Task: estimate the r²SCAN result for a freestanding [10-10]-oriented nanowire, 0.58 nm in diameter, of hexagonal NbSi2 (P6222) (15 atoms per repeat, as Nb5Si10).
Answer: fraction of bulk bonds broken in the ideal cut (bond cutoff 3.14 Å) 40 % and fraction of undercoordinated atoms in the ideal bulk-cut structure 100 %